Simulation summary

According to r2SCAN, K8Ba7Nb8PoS32 [P1] has an E$_{form}$ of -1.57 eV atom⁻¹.
At the r2SCAN level, the (011) surface plane of TbCuTeS [P2$_1$/c] shows a specific surface energy of 0.57 J m-2.
According to r2SCAN, GaInNi8Co12NaB6 [F-43m, no. 216] has a total magnetic moment per atom of 0.70 μB/atom.
At the r2SCAN+rVV10 level, GeSi$_2$C$_3$ [Cmc2$_1$] shows a B$_0$ of 218 GPa.
At the r2SCAN+rVV10 level, Ca$_2$Bi$_{10}$O$_{17}$ [P1] shows a theoretical density of 8.38 g/cm3, an energy above the convex hull of competing phases of 38 meV per atom and an atomization energy per atom of 4.29 eV atom⁻¹.
According to HSE06, witherite (BaCO$_3$) has a calculated energy band gap of 6.28 eV.
At the r2SCANh level, PbMg$_{15}$Sb$_8$N$_{24}$ [P1] shows a calculated electronic band gap E$_g$ with SOC included of 1.39 eV, a theoretical density of 4.74 g/cm3 and an energy above the convex hull of competing phases of 67 meV per atom.
At the r2SCAN level, Zr$_6$ON$_6$ [P3m1] shows a total magnetic moment per atom of 0.00 μB/atom.
At the BEEF-vdW, on RPBE's structures level, the (121) surface of Cu4Si [I4/m] shows an OH adsorption energy (BEEF-vdW) of -0.27 eV, an E$_{ads}$(Cl) from BEEF-vdW of -0.97 eV and a difference in adsorption energies (Cl minus OH) at the BEEF-vdW level of -0.70 eV.
According to HSE06, LaY2In3O9 [Pnma] has a calculated direct band gap of 4.28 eV, a theoretical density of 6.74 g/cm3 and an energy above the convex hull of competing phases of 45 meV per atom.
According to HSE06, BaTi6O13 [P-1] has a calculated direct band gap of 4.34 eV and a calculated electronic band gap E$_g$ with SOC included of 4.31 eV.
At the r2SCAN level, LiHf4Ta14Re16Bi4 [P4/mmm] shows a total magnetic moment per atom of 0.00 μB/atom.